Calculated properties

At the SCAN level, the hafnium zirconium niobium selenide HfZr$_2$NbSe$_8$ in R3m (P = 4 GPa) shows a D(E) averaged from about 0.4 eV below to about 0.4 eV above E$_F$ of 0.376 states/eV per atom. According to SCAN, W2Mn3Si in P63/mmc (-2.4% uniaxial strain along [0001]) has a D(E) averaged from about 0.4 eV below to about 0.4 eV above E$_F$ of 0.717 states/eV per atom, a spin polarization near the Fermi level of 40.49 % and a largest local magnetic moment (spin contribution) of 1.676 Bohr magnetons. At the DFT (PBE) level, HfSn3Se8 in I-42m (+1.5% biaxial strain in the (001) plane) shows a D(E) averaged from about 0.4 eV below to about 0.4 eV above E$_F$ of 0.373 states/eV per atom, an elastic strain energy of 4.005 meV atom⁻¹ and a direction-averaged in-plane stress σ$_{ip}$ (positive for tension) of 1.408 GPa. At the DFT (PBE) level, B$_{13}$Ge$_2$ in R-3m shows a D(E) averaged from about 0.4 eV below to about 0.4 eV above E$_F$ of 0.132 states/eV per atom. According to DFT (PBEsol), the cobalt nickel silicide Co$_2$Ni$_3$Si$_{10}$ in I4/mmm (P = 6 GPa) has a D(E) averaged from about 0.4 eV below to about 0.4 eV above E$_F$ of 0.164 states/eV per atom. According to DFT (PBEsol), Hf$_6$NbC$_4$N$_3$ in R3m ((11-20) plane strained biaxially by +2%, remaining dimensions unchanged) has a D(E) averaged from about 0.4 eV below to about 0.4 eV above E$_F$ of 0.227 states/eV per atom, an elastic strain energy of 18.25 meV atom⁻¹ and a direction-averaged in-plane stress σ$_{ip}$ (positive for tension) of 11.88 GPa. At the DFT (LDA) level, pyrite-type RhSe2 in Pa-3 shows a D(E) averaged from about 0.4 eV below to about 0.4 eV above E$_F$ of 0.669 states/eV per atom. At the DFT (PBE) level, MoSTe in F-43m shows a D(E) averaged from about 0.4 eV below to about 0.4 eV above E$_F$ of 0.655 states/eV per atom. According to DFT (PBE), the lithium tungsten oxide Li$_2$W$_3$O$_9$ in P-3m1 has a D(E) averaged from about 0.4 eV below to about 0.4 eV above E$_F$ of 0.163 states/eV per atom. According to revTPSS, the tungsten titanium vanadium oxide W$_2$TiVO$_8$ in Cm has a D(E) averaged from about 0.4 eV below to about 0.4 eV above E$_F$ of 0.293 states/eV per atom. According to DFT (r2SCAN), tetragonal pentatantalum trisilicide ((001)-plane biaxial strain: -0.8%) has a D(E) averaged from about 0.4 eV below to about 0.4 eV above E$_F$ of 0.351 states/eV per atom, an elastic strain energy of 2.974 meV atom⁻¹ and a direction-averaged in-plane stress σ$_{ip}$ (positive for tension) of -3.725 GPa. At the PBE+D3(BJ) level, ordered Bi$_2$Se$_{0.5}$S$_{0.5}$ in P-3m1 shows a D(E) averaged from about 0.4 eV below to about 0.4 eV above E$_F$ of 0.395 states/eV per atom. According to DFT (PBE), Sc2Fe17C3 in R-3m has a D(E) averaged from about 0.4 eV below to about 0.4 eV above E$_F$ of 0.884 states/eV per atom, a spin polarization near the Fermi level of -8.97 % and a largest local magnetic moment (spin contribution) of 2.557 Bohr magnetons. According to DFT (r2SCAN), Ta2NbCo9 in P-3m1 (+1.5% uniaxial strain along [11-20]) has a D(E) averaged from about 0.4 eV below to about 0.4 eV above E$_F$ of 0.849 states/eV per atom, an elastic strain energy of 3.012 meV atom⁻¹ and a σ (uniaxial, tension positive) of 5.566 GPa. At the DFT (PBE) level, RuMo2Pd in P4/mmm shows a D(E) averaged from about 0.4 eV below to about 0.4 eV above E$_F$ of 1.016 states/eV per atom. According to DFT (PBE), WMoAl10 in P312 (+2% biaxial strain in the (0001) plane, other dimensions held) has a D(E) averaged from about 0.4 eV below to about 0.4 eV above E$_F$ of 0.199 states/eV per atom, an elastic strain energy of 10.53 meV atom⁻¹ and a direction-averaged in-plane stress σ$_{ip}$ (positive for tension) of 5.332 GPa. At the DFT (r2SCAN) level, Na$_2$V$_3$S$_6$Te in P-62m ([0001]–[1-100] shear strain: +1.12%) shows a D(E) averaged from about 0.4 eV below to about 0.4 eV above E$_F$ of 0.417 states/eV per atom, an elastic strain energy of 0.073 meV atom⁻¹ and a shear stress τ of 0.110 GPa. According to DFT (r2SCAN), the titanium tantalum carbide Ti$_3$Ta$_5$C$_4$ in P3m1 ((0001) plane strained biaxially by -3%, remaining dimensions unchanged) has a D(E) averaged from about 0.4 eV below to about 0.4 eV above E$_F$ of 0.551 states/eV per atom, an elastic strain energy of 45.12 meV atom⁻¹ and a direction-averaged in-plane stress σ$_{ip}$ (positive for tension) of -19.12 GPa. At the DFT (PBE) level, SnGeSi$_4$ in Cm (uniaxial [100] strain of +0.8%) shows a D(E) averaged from about 0.4 eV below to about 0.4 eV above E$_F$ of 0.042 states/eV per atom. According to DFT (r2SCAN), Si$_8$C$_7$Ge in Pm (uniaxial [001] strain of -2.4%) has a D(E) averaged from about 0.4 eV below to about 0.4 eV above E$_F$ of 0.061 states/eV per atom, an elastic strain energy of 9.106 meV atom⁻¹ and a σ (uniaxial, tension positive) of -10.84 GPa. At the DFT (PBE) level, HfZr3Se8 in Pmmm (remark: doubtful) shows a D(E) averaged from about 0.4 eV below to about 0.4 eV above E$_F$ of 0.391 states/eV per atom. At the DFT (PBE) level, Li$_3$FeN$_2$ (lithium nitridoferrate(III)) in Ibam shows a D(E) averaged from about 0.4 eV below to about 0.4 eV above E$_F$ of 0.343 states/eV per atom, a spin polarization near the Fermi level of -41.00 % and a largest local magnetic moment (spin contribution) of 0.763 Bohr magnetons. According to DFT (PBE), the tungsten carbide WC$_2$ in P6$_3$/mmc has a D(E) averaged from about 0.4 eV below to about 0.4 eV above E$_F$ of 0.184 states/eV per atom. According to DFT (LDA), VSnS4 in P-3m1 has a D(E) averaged from about 0.4 eV below to about 0.4 eV above E$_F$ of 0.418 states/eV per atom, a spin polarization near the Fermi level of 72.38 % and a largest local magnetic moment (spin contribution) of 1.317 Bohr magnetons.